Relaxed structures from a DFT study of interstitial C near the interface of nitrided SiO2 on 4H-SiC(11-20)

They can include metastable forms and reference structures, such as a clean host or a free molecule. Learned potentials proposed many of the starting structures, and made any amorphous part.

A periodic cell (C69H4N12O60Si107, charge -2), relaxed in r2SCAN:
252
Lattice="10.6618 0 0 0 10.0772 0 0.2082 1.0451 27.3764" pbc="T T T"
Si 2.638 0.171 0.618
C 2.75 2.117 0.604
Si 8 0.388 0.746
Si 0.969 2.874 0.653
Si 9.946 5.387 0.709
Si 6.199 7.799 0.706
C 6.291 9.669 0.712
Si 6.263 2.837 0.799
Si 4.595 5.271 0.806
Si 0.931 7.837 0.796
N 0.9 4.621 0.898
N 6.212 4.586 0.916
N 4.624 7.024 0.913
N 10.011 7.158 0.918
N 1.009 9.602 0.862
N 7.811 2.1 0.996
C 0.042 2.113 2.142
C 7.208 7.159 2.148
C 3.618 9.644 2.138
Si 0.072 0.234 2.179
Si 5.373 0.254 2.211
Si 3.588 2.735 2.23
Si 8.919 2.773 2.193
C 3.595 4.631 2.247
C 8.948 4.652 2.179
Si 1.83 5.252 2.232
Si 7.187 5.271 2.2
C 1.878 7.14 2.234
Si 3.646 7.74 2.219
Si 8.983 7.792 2.191
C 8.961 9.688 2.163
C 5.343 2.135 2.269
Si 2.715 0.208 3.718
Si 8.07 0.246 3.739
C 2.689 2.108 3.749
Si 0.91 2.749 3.731
Si 6.303 7.787 3.731
C 0.935 9.677 3.749
C 6.287 9.679 3.735
C 8.066 2.14 3.776
Si 6.28 2.759 3.777
C 0.941 4.638 3.777
C 6.293 4.653 3.771
Si 4.503 5.265 3.776
Si 9.825 5.259 3.753
C 4.523 7.165 3.773
C 9.831 7.168 3.762
Si 0.957 7.783 3.762
Si 0.057 0.235 5.287
Si 5.394 0.234 5.275
C 0.049 2.127 5.293
C 5.38 2.126 5.302
Si 3.601 2.745 5.29
Si 8.937 2.759 5.302
C 3.608 4.634 5.304
C 8.941 4.644 5.303
Si 1.83 5.268 5.294
Si 7.171 5.272 5.3
C 1.845 7.163 5.296
C 7.178 7.168 5.278
Si 3.622 7.789 5.291
Si 8.952 7.793 5.289
C 3.615 9.678 5.27
C 8.945 9.681 5.283
C 2.714 2.127 6.834
C 8.046 2.131 6.847
Si 0.941 2.753 6.826
Si 6.268 2.758 6.83
C 0.945 4.64 6.837
C 6.276 4.643 6.836
Si 4.501 5.266 6.831
Si 9.832 5.278 6.824
C 4.507 7.166 6.83
C 9.841 7.169 6.826
Si 0.954 7.792 6.821
Si 6.284 7.794 6.81
C 0.948 9.68 6.832
C 6.278 9.682 6.816
Si 2.723 10.312 6.816
Si 8.055 10.313 6.818
C 7.175 7.17 8.346
Si 8.949 7.795 8.348
Si 5.386 10.316 8.344
C 5.378 2.132 8.368
C 10.712 2.129 8.368
Si 3.603 2.758 8.366
Si 8.939 2.756 8.377
C 3.609 4.644 8.37
C 8.944 4.643 8.367
Si 1.835 5.273 8.363
Si 7.171 5.28 8.354
C 1.843 7.168 8.354
Si 3.617 7.797 8.361
C 3.611 9.684 8.359
C 8.946 9.682 8.359
Si 10.72 10.316 8.369
C 2.709 2.132 9.92
C 8.039 2.132 9.918
Si 0.929 2.755 9.902
Si 6.267 2.761 9.893
C 0.943 4.641 9.902
C 6.278 4.649 9.898
Si 4.503 5.281 9.891
Si 9.829 5.268 9.896
C 4.516 7.175 9.9
C 9.844 7.166 9.885
Si 0.961 7.794 9.885
Si 6.291 7.799 9.873
C 0.949 9.682 9.921
C 6.281 9.685 9.877
Si 2.723 10.311 9.9
Si 8.058 10.317 9.893
C 5.38 2.147 11.426
C 10.702 2.127 11.445
C 8.927 4.64 11.443
C 3.625 4.657 11.434
Si 1.839 5.27 11.417
Si 7.156 5.284 11.427
C 1.854 7.175 11.412
C 7.182 7.18 11.408
Si 3.632 7.801 11.432
Si 8.97 7.801 11.413
C 3.614 9.696 11.449
C 8.943 9.69 11.436
Si 5.4 10.324 11.398
Si 8.918 2.748 11.454
Si 3.594 2.766 11.452
Si 10.717 10.307 11.462
Si 9.848 5.285 12.939
C 9.893 7.171 12.949
C 6.294 9.692 12.938
C 2.662 2.145 13.035
C 8.015 2.123 13.042
Si 0.89 2.724 13.002
Si 6.247 2.773 12.972
C 0.935 4.627 12.972
C 6.268 4.662 13.011
Si 4.486 5.289 12.985
C 4.558 7.173 13.008
Si 0.998 7.791 12.959
Si 6.324 7.799 12.959
Si 2.705 10.339 12.989
Si 8.069 10.296 12.995
C 0.954 9.679 13.071
N 2.017 7.11 14.236
N 10.574 2.01 14.323
N 5.221 2.145 14.26
N 3.495 4.632 14.31
N 7.324 7.141 14.27
N 9.011 9.581 14.341
Si 5.338 10.457 14.341
Si 1.883 5.373 14.397
Si 7.246 5.381 14.443
Si 8.939 7.819 14.419
Si 8.989 2.765 14.525
Si 3.638 2.878 14.45
C 9 4.667 14.524
Si 3.594 7.825 14.464
C 3.647 9.688 14.468
Si 10.598 10.334 14.541
H 3.14 10.044 15.375
O 6.334 10.103 15.553
O 0.919 5.158 15.722
O 9.642 7.109 15.738
H 8.415 2.283 15.803
O 6.468 4.927 15.794
Si 9.975 5.495 15.882
O 4.187 7.343 15.907
O 3.122 2.534 15.982
O 0.44 9.911 16.065
O 4.148 4.693 17.113
Si 6.408 10.032 17.127
Si 5.735 5.05 17.205
Si 3.317 3.336 17.39
O 9.504 5.017 17.357
Si 4.657 7.604 17.424
O 7.824 9.406 17.513
O 5.185 9.115 17.644
O 6.395 1.432 17.727
Si 0.539 9.984 17.689
O 5.85 6.561 17.752
O 0.423 1.452 18.122
O 1.893 3.606 18.078
O 6.388 4 18.239
O 1.96 9.417 18.211
O 4.195 2.504 18.479
O 3.453 7.342 18.47
O 10.092 9.167 18.558
Si 5.802 2.564 18.683
Si 9.843 5.015 18.931
Si 0.944 2.682 19.012
Si 8.528 9.299 18.954
O 0.39 6.063 19.219
Si 2.728 8.511 19.316
O 10.302 3.543 19.416
O 7.852 8.017 19.656
O 8.58 5.481 19.838
O 8.236 10.578 19.914
O 3.884 9.368 20.039
O 6.261 2.307 20.188
O 1.797 2.205 20.292
O 1.748 7.9 20.45
Si 0.603 6.786 20.661
Si 8.372 6.874 20.663
Si 7.17 1.191 20.931
O 9.84 7.426 21.113
O 6.107 10.132 21.417
Si 4.511 9.818 21.454
O 3.739 1.104 21.819
Si 2.33 1.881 21.774
O 0.954 5.669 21.779
O 7.333 6.667 21.863
O 8.007 1.964 22.07
O 1.166 0.999 22.48
O 4.203 8.634 22.501
O 9.645 4.062 22.606
O 2.623 3.208 22.652
O 6.942 4.255 22.788
Si 8.246 3.293 22.988
Si 10.764 5.168 23.083
Si 6.739 5.834 23.142
O 5.199 6.345 23.416
O 10.038 6.432 23.719
Si 4.845 7.906 23.796
O 6.275 8.583 24.035
Si 0.944 10.906 24.081
Si 2.249 3.466 24.215
O 1.157 4.642 24.184
O 10.042 10.817 24.386
O 8.403 2.798 24.512
O 7.579 6.08 24.48
O 1.81 9.648 24.566
O 1.56 2.134 24.812
O 8.806 8.334 24.88
Si 9.015 6.719 24.955
O 7.461 10.559 25.005
O 3.533 3.785 25.124
O 3.9 8.222 25.08
Si 8.788 1.385 25.179
Si 7.354 8.964 25.156
Si 2.791 9.194 25.774
O 9.317 4.628 26.451
C 9.459 5.922 26.511
O 6.881 8.409 26.591
O 3.375 10.501 26.605
Si 4.031 3.99 26.655
O 9.106 1.339 26.754
H 0.58 3.538 26.753
O 5.587 3.466 26.837
O 1.876 8.367 26.809
O 4.115 5.619 26.866
H 5.963 11.066 27.198

A periodic cell (C69H4N12O60Si107, charge +2), relaxed in r2SCAN:
252
Lattice="10.6618 0 0 0 10.0772 0 0.2082 1.0451 27.3764" pbc="T T T"
C 2.64 2.193 0.485
Si 2.612 0.197 0.566
Si 7.999 0.328 0.713
Si 0.944 3.028 0.701
Si 6.184 7.828 0.727
C 6.283 9.709 0.686
N 7.841 2.231 0.822
Si 6.152 2.933 0.787
Si 4.557 5.353 0.779
Si 10.023 5.44 0.818
Si 0.947 7.873 0.759
N 0.984 9.637 0.826
N 6.196 4.661 0.893
N 4.601 7.092 0.913
N 9.999 7.171 0.89
N 0.949 4.725 0.961
C 10.668 2.175 2.074
C 3.595 9.72 2.112
C 8.948 9.734 2.15
Si 0.068 0.266 2.155
Si 5.353 0.288 2.198
C 5.327 2.178 2.229
Si 3.55 2.805 2.204
Si 8.916 2.843 2.246
C 3.598 4.692 2.239
C 8.917 4.709 2.157
Si 7.139 5.335 2.224
C 1.867 7.218 2.235
C 7.191 7.211 2.171
Si 3.634 7.814 2.223
Si 8.964 7.827 2.2
Si 1.867 5.354 2.3
Si 2.702 0.264 3.714
Si 8.043 0.272 3.745
C 2.676 2.165 3.711
C 8.028 2.18 3.723
Si 0.915 2.809 3.744
C 0.916 9.743 3.727
C 6.264 9.732 3.72
Si 6.237 2.813 3.777
C 0.928 4.695 3.779
C 6.275 4.699 3.766
Si 4.493 5.324 3.791
Si 9.82 5.339 3.782
C 4.502 7.224 3.769
C 9.82 7.231 3.754
Si 0.946 7.85 3.772
Si 6.281 7.839 3.756
Si 0.04 0.28 5.289
Si 5.371 0.277 5.283
C 5.359 2.173 5.282
C 10.687 2.174 5.257
Si 3.582 2.797 5.289
Si 8.917 2.801 5.299
C 3.591 4.685 5.296
C 8.921 4.687 5.282
Si 1.816 5.321 5.326
Si 7.148 5.325 5.313
C 1.825 7.217 5.292
C 7.159 7.217 5.281
Si 3.603 7.841 5.307
Si 8.931 7.841 5.305
C 3.592 9.73 5.256
C 8.925 9.729 5.27
Si 2.701 0.277 6.823
Si 8.032 0.277 6.829
C 2.694 2.171 6.812
C 8.026 2.172 6.815
Si 0.921 2.797 6.829
Si 6.249 2.799 6.835
C 0.923 4.683 6.834
C 6.256 4.686 6.828
Si 4.48 5.316 6.846
Si 9.814 5.318 6.842
C 4.486 7.212 6.829
C 9.818 7.211 6.821
Si 0.932 7.837 6.838
Si 6.261 7.836 6.831
C 0.925 9.725 6.819
C 6.256 9.724 6.807
C 5.359 2.169 8.348
C 10.692 2.165 8.35
C 7.152 7.207 8.347
Si 3.584 2.793 8.374
Si 8.917 2.791 8.374
C 3.587 4.681 8.363
C 8.918 4.678 8.357
Si 1.813 5.312 8.38
Si 7.146 5.315 8.375
C 1.821 7.207 8.354
Si 3.595 7.833 8.376
Si 8.927 7.831 8.369
C 3.589 9.722 8.352
C 8.924 9.719 8.352
Si 10.699 10.35 8.378
Si 5.366 10.353 8.357
C 2.691 2.163 9.905
C 8.023 2.163 9.901
Si 0.913 2.783 9.91
Si 6.246 2.792 9.897
C 0.919 4.671 9.898
C 6.253 4.68 9.895
Si 4.48 5.31 9.908
Si 9.805 5.304 9.909
C 4.491 7.207 9.9
C 9.82 7.199 9.887
Si 0.935 7.824 9.901
Si 6.267 7.83 9.895
C 0.927 9.713 9.915
C 6.259 9.717 9.874
Si 2.702 10.345 9.914
Si 8.035 10.347 9.905
C 5.362 2.171 11.416
C 10.684 2.153 11.435
C 3.599 4.68 11.432
C 8.904 4.664 11.438
Si 1.815 5.292 11.437
Si 7.132 5.311 11.443
C 1.83 7.198 11.413
C 7.16 7.206 11.413
Si 8.945 7.824 11.432
C 3.592 9.72 11.449
C 8.921 9.715 11.436
Si 5.378 10.348 11.415
Si 3.573 2.789 11.459
Si 8.901 2.77 11.464
Si 3.61 7.824 11.452
Si 10.698 10.333 11.478
C 6.272 9.711 12.944
C 7.999 2.144 13.031
C 2.647 2.164 13.03
Si 0.872 2.742 13.012
Si 6.232 2.791 12.98
C 0.912 4.646 12.973
C 6.244 4.68 13.01
Si 4.461 5.31 13.001
Si 9.826 5.303 12.953
C 4.533 7.192 13.004
C 9.868 7.191 12.957
Si 0.976 7.808 12.977
Si 6.298 7.817 12.978
Si 8.049 10.317 13.013
Si 2.685 10.357 13.005
C 0.931 9.696 13.067
N 5.206 2.157 14.249
N 1.996 7.122 14.237
N 10.555 2.019 14.318
N 3.472 4.641 14.31
N 7.3 7.152 14.273
N 8.99 9.594 14.344
Si 1.862 5.387 14.416
Si 8.913 7.831 14.444
Si 5.324 10.471 14.367
Si 8.971 2.781 14.532
Si 3.625 2.888 14.465
C 8.976 4.68 14.521
Si 7.221 5.391 14.463
Si 3.573 7.836 14.474
C 3.628 9.701 14.478
Si 10.581 10.342 14.557
H 3.119 10.057 15.384
O 6.326 10.111 15.568
O 0.893 5.162 15.727
H 8.385 2.288 15.797
O 6.455 4.911 15.802
O 9.616 7.109 15.75
Si 9.949 5.495 15.896
O 4.2 7.306 15.874
O 3.122 2.511 15.982
O 0.442 9.884 16.057
O 4.153 4.65 17.125
Si 6.39 9.977 17.145
Si 5.736 5.016 17.228
Si 3.332 3.29 17.405
O 9.465 4.977 17.353
Si 4.638 7.562 17.405
O 7.769 9.267 17.532
O 5.131 9.087 17.62
Si 0.529 9.939 17.69
O 6.434 1.364 17.776
O 5.835 6.532 17.765
O 0.365 1.406 18.111
O 1.898 3.543 18.079
O 6.403 3.958 18.248
O 1.96 9.423 18.249
O 3.398 7.287 18.406
O 4.22 2.453 18.486
O 10.084 9.082 18.529
Si 5.828 2.519 18.698
Si 9.827 4.96 18.922
Si 8.525 9.204 18.949
Si 0.934 2.621 18.988
O 0.36 6.038 19.176
Si 2.732 8.454 19.294
O 10.319 3.506 19.427
O 7.878 7.951 19.747
O 8.584 5.405 19.876
O 8.257 10.508 19.886
O 3.942 9.199 20.062
O 6.295 2.259 20.214
O 1.801 2.095 20.253
O 1.754 7.851 20.442
Si 0.626 6.727 20.613
Si 8.41 6.788 20.713
Si 7.195 1.105 20.901
O 9.882 7.311 21.188
O 6.148 10.051 21.426
Si 4.567 9.684 21.455
Si 2.37 1.77 21.704
O 1.026 5.567 21.695
O 3.732 0.932 21.827
O 7.447 6.541 21.995
O 8.06 1.817 22.085
O 1.174 0.976 22.483
O 2.729 3.104 22.571
O 9.678 3.976 22.57
O 4.357 8.519 22.566
O 6.982 4.093 22.84
Si 8.31 3.154 22.946
Si 0.197 5.035 22.964
Si 6.806 5.665 23.2
O 5.301 6.209 23.557
O 10.182 6.282 23.748
Si 4.987 7.802 23.852
Si 2.354 3.38 24.108
O 1.22 4.512 24.096
O 6.481 8.36 24.102
Si 1.095 10.835 24.073
O 8.553 2.679 24.502
O 2.009 9.589 24.502
O 10.231 10.646 24.534
O 7.698 5.769 24.593
O 1.7 2.073 24.817
Si 9.132 6.407 24.927
O 3.599 3.823 25.035
O 7.689 10.335 25.056
Si 8.935 1.261 25.161
O 8.94 7.981 25.202
O 4.078 8.195 25.166
Si 7.511 8.755 25.247
Si 2.911 9.161 25.763
O 10.525 4.441 26.539
C 9.961 5.58 26.515
Si 4 4.069 26.563
O 3.413 10.5 26.62
O 6.935 8.335 26.688
O 9.146 1.437 26.77
O 5.548 3.531 26.819
O 4.083 5.683 26.848
O 1.906 8.387 26.791
H 5.964 11.092 27.16
H 8.516 3.535 27.323

A periodic cell (C69H4N12O60Si107, charge +2), relaxed in r2SCAN:
252
Lattice="10.6618 0 0 0 10.0772 0 0.2082 1.0451 27.3764" pbc="T T T"
C 2.677 2.159 0.507
Si 2.622 0.163 0.593
Si 8.006 0.432 0.718
Si 6.207 7.84 0.722
C 6.299 9.714 0.688
Si 6.25 2.885 0.783
Si 1.029 2.98 0.818
Si 4.592 5.332 0.795
Si 9.992 5.398 0.848
Si 0.939 7.847 0.774
N 0.992 9.611 0.836
N 7.84 2.191 0.901
N 6.217 4.639 0.895
N 4.623 7.078 0.906
N 10 7.137 0.898
N 0.936 4.683 0.957
C 10.675 2.147 2.097
C 3.61 9.698 2.121
C 8.953 9.728 2.146
Si 0.067 0.241 2.167
Si 5.372 0.285 2.198
C 5.333 2.171 2.233
Si 3.588 2.792 2.24
Si 8.874 2.796 2.198
C 3.605 4.678 2.244
C 8.918 4.681 2.182
Si 7.149 5.317 2.226
C 1.877 7.196 2.236
C 7.2 7.198 2.166
Si 3.651 7.792 2.222
Si 8.966 7.827 2.2
Si 1.871 5.335 2.302
Si 2.712 0.246 3.721
Si 8.057 0.268 3.746
C 2.683 2.149 3.726
C 0.928 9.723 3.736
C 6.275 9.72 3.724
C 8.05 2.17 3.754
Si 0.921 2.793 3.763
Si 6.258 2.793 3.778
C 0.935 4.679 3.783
C 6.283 4.685 3.772
Si 4.505 5.309 3.798
Si 9.819 5.318 3.786
C 4.513 7.208 3.773
C 9.827 7.215 3.755
Si 0.952 7.831 3.778
Si 6.292 7.829 3.753
Si 0.048 0.263 5.295
Si 5.384 0.264 5.283
C 5.37 2.16 5.289
C 10.696 2.158 5.273
Si 3.595 2.781 5.299
Si 8.923 2.786 5.308
C 3.599 4.669 5.303
C 8.93 4.674 5.295
Si 1.825 5.306 5.33
Si 7.158 5.311 5.316
C 1.835 7.201 5.297
C 7.168 7.203 5.283
Si 3.613 7.826 5.309
Si 8.94 7.828 5.306
C 3.604 9.714 5.263
C 8.935 9.714 5.277
Si 2.711 0.263 6.827
Si 8.043 0.265 6.832
C 2.705 2.157 6.822
C 8.037 2.159 6.831
Si 0.932 2.783 6.836
Si 6.26 2.785 6.839
C 0.932 4.669 6.84
C 6.265 4.673 6.834
Si 4.49 5.303 6.85
Si 9.822 5.305 6.846
C 4.495 7.198 6.834
C 9.828 7.198 6.827
Si 0.941 7.823 6.841
Si 6.271 7.824 6.831
C 0.936 9.711 6.826
C 6.266 9.711 6.812
C 5.369 2.157 8.356
C 10.701 2.153 8.359
Si 3.594 2.78 8.379
Si 8.925 2.778 8.381
C 3.596 4.668 8.37
C 8.928 4.666 8.365
Si 1.822 5.299 8.382
Si 7.155 5.303 8.377
C 1.83 7.194 8.36
C 7.161 7.195 8.352
Si 3.605 7.82 8.379
Si 8.936 7.819 8.371
C 3.599 9.709 8.359
C 8.933 9.707 8.359
Si 5.376 10.341 8.359
Si 10.708 10.337 8.381
C 2.7 2.152 9.912
C 8.031 2.151 9.91
Si 0.922 2.771 9.913
Si 6.255 2.78 9.9
C 0.927 4.659 9.903
C 6.262 4.668 9.901
Si 4.489 5.299 9.91
Si 9.814 5.292 9.911
C 4.5 7.195 9.907
C 9.829 7.187 9.893
Si 0.944 7.812 9.903
Si 6.276 7.818 9.896
C 0.936 9.701 9.921
C 6.267 9.705 9.88
Si 2.711 10.334 9.916
Si 8.043 10.335 9.907
C 10.692 2.142 11.441
C 5.369 2.161 11.423
C 3.608 4.67 11.438
C 8.912 4.653 11.442
Si 1.823 5.281 11.438
Si 7.14 5.3 11.444
C 1.839 7.188 11.419
C 7.167 7.196 11.418
Si 8.953 7.814 11.434
C 8.928 9.704 11.441
Si 5.386 10.337 11.417
Si 3.581 2.779 11.461
Si 8.908 2.759 11.467
Si 3.619 7.813 11.456
C 3.599 9.709 11.455
Si 10.705 10.322 11.478
C 8.006 2.134 13.038
C 2.654 2.154 13.034
Si 0.879 2.733 13.013
Si 6.239 2.781 12.983
C 0.92 4.636 12.977
C 6.252 4.67 13.014
Si 4.469 5.301 13.002
Si 9.834 5.293 12.951
C 4.54 7.183 13.015
C 9.876 7.181 12.961
Si 0.984 7.798 12.979
Si 6.306 7.808 12.98
C 6.279 9.702 12.95
Si 2.691 10.347 13.006
Si 8.055 10.307 13.013
C 0.938 9.686 13.071
N 2.002 7.114 14.245
N 10.562 2.01 14.323
N 5.212 2.149 14.257
N 3.48 4.633 14.316
N 7.307 7.144 14.279
N 8.995 9.586 14.349
Si 1.87 5.378 14.415
Si 8.921 7.822 14.444
Si 5.328 10.463 14.367
Si 8.978 2.771 14.533
Si 3.631 2.88 14.463
C 8.983 4.671 14.521
Si 7.229 5.383 14.46
Si 3.578 7.829 14.481
C 3.633 9.694 14.482
Si 10.584 10.334 14.55
H 3.124 10.053 15.387
O 6.322 10.101 15.577
O 0.902 5.154 15.73
H 8.396 2.284 15.803
O 6.463 4.908 15.805
O 9.622 7.102 15.755
Si 9.958 5.488 15.885
O 4.189 7.316 15.9
O 3.123 2.512 15.986
O 0.438 9.877 16.058
O 4.155 4.66 17.131
Si 5.741 5.02 17.224
Si 6.393 9.982 17.151
O 9.475 4.968 17.346
Si 3.332 3.3 17.399
Si 4.65 7.566 17.422
O 7.78 9.286 17.542
O 5.146 9.088 17.652
Si 0.53 9.938 17.681
O 6.433 1.369 17.786
O 5.847 6.534 17.77
O 0.382 1.406 18.11
O 1.899 3.558 18.082
O 1.957 9.406 18.234
O 6.402 3.963 18.251
O 4.212 2.461 18.487
O 3.431 7.295 18.455
O 10.092 9.098 18.55
Si 5.82 2.527 18.695
Si 9.824 4.949 18.909
Si 0.936 2.627 18.979
Si 8.532 9.228 18.956
O 0.371 6.012 19.188
Si 2.73 8.47 19.299
O 10.316 3.5 19.431
O 7.905 7.969 19.758
O 8.574 5.404 19.85
O 8.253 10.524 19.904
O 3.888 9.28 20.077
O 6.277 2.271 20.217
O 1.8 2.115 20.257
O 1.751 7.852 20.448
Si 0.641 6.717 20.607
Si 8.401 6.777 20.697
Si 7.175 1.118 20.904
O 9.886 7.239 21.218
O 6.128 10.062 21.425
Si 4.542 9.728 21.467
Si 2.358 1.789 21.705
O 1.068 5.561 21.723
O 3.744 1.001 21.867
O 7.422 6.539 21.965
O 8.018 1.84 22.098
O 1.177 0.984 22.488
O 9.6 4.029 22.502
O 2.662 3.157 22.579
O 4.301 8.553 22.559
O 6.929 4.118 22.871
Si 10.752 5.079 22.883
Si 8.252 3.175 22.956
Si 6.775 5.702 23.194
O 5.271 6.248 23.534
O 10.203 6.284 23.784
Si 4.945 7.837 23.843
Si 2.389 3.306 24.138
O 1.084 4.404 24.122
O 6.423 8.43 24.08
Si 1.055 10.806 24.072
O 8.594 2.742 24.493
O 1.958 9.564 24.514
O 10.183 10.686 24.487
O 7.689 5.855 24.557
O 1.697 2.039 24.833
Si 9.092 6.542 24.909
H 0.545 4.42 24.999
O 7.619 10.439 24.996
O 3.551 3.864 25.068
O 8.909 8.125 25.052
Si 8.907 1.307 25.175
O 4.033 8.186 25.155
Si 7.461 8.859 25.208
Si 2.878 9.148 25.778
O 10.53 4.622 26.308
C 9.9 5.702 26.469
Si 4.035 4.059 26.611
O 3.394 10.487 26.613
O 6.964 8.378 26.657
O 9.159 1.385 26.761
O 5.571 3.519 26.818
O 1.885 8.359 26.793
O 4.092 5.673 26.861
H 5.962 11.096 27.173
